DFT results

Q: What does r2SCAN molecular dynamics give for the recoil ejection of Sn from the surface of bare rutile SnO2(110) (kick along the outward normal to the Sn atom, which has 5 Sn-O bonds to the surface and lies 1.59 Å below the highest atom, 1.29 nm² cell at 0 K, one trajectory after a recoil of 16.08 eV)?
A: The height gained by the tin atom after 89.61 fs is 3.52 Å, the height gained by the tin atom after 110.61 fs is 4.03 Å and the height gained by the tin atom after 134.61 fs is 4.54 Å.